compound  symmetry  system  theory  remark  γ_surf [J/m2]
hafnium mononitride  P6_3/mmc, no. 194  (10-10) surface plane, 8.1 Å film  vdW-DF-cx  doubtful: it includes the strain energy of another functional's geometry  2.6
Ta2NbW3  Cmmm, no. 65  (010) surface plane, 13.6 Å film  HSE06  doubtful: it includes the strain energy of another functional's geometry  3.1
Ti3RhZn2  P4mm, no. 99  (110) surface plane, 6.6 Å film  PBEsol  -  2.0
BaFeTeO6  P312, no. 149  (11-20) surface plane, 7.6 Å film  r2SCAN+rVV10  doubtful: it includes the strain energy of another functional's geometry  0.9
BaMgBiF  P4/nmm, no. 129  (100) surface plane, 7.0 Å film  PBEsol+D3  doubtful: it includes the strain energy of another functional's geometry  0.9
TiW3N4  Imm2, no. 44  (100) surface plane, 5.7 Å film  SevenNet-0 (machine-learned potential)  -  1.4
Ba2AgSi  R3m, no. 160  (11-20) surface plane, 6.8 Å film  r2SCAN+SOC  doubtful: it includes the strain energy of another functional's geometry  0.6
CsAlH2  Cmcm, no. 63  (100) surface plane, 14.8 Å film  PET-OMat-S+D3(BJ) (machine-learned potential)  -  0.4
MnAu2Ga  Fm-3m, no. 225  (110) surface plane, 4.5 Å film  HSE06  doubtful: it includes the strain energy of another functional's geometry  0.7
Au8Al  I4/mmm  (101) surface, 10.8 Å film  HSE06  doubtful: it includes the strain energy of another functional's geometry  1.0
Sc3Ru3Ge2Si  P-62m  (10-10) surface, 6.0 Å film  WC  doubtful: it includes the strain energy of another functional's geometry  2.2
Hf3MnIr2  P4/mmm  (110) surface, 9.2 Å film  HSE03  doubtful: it includes the strain energy of another functional's geometry  1.4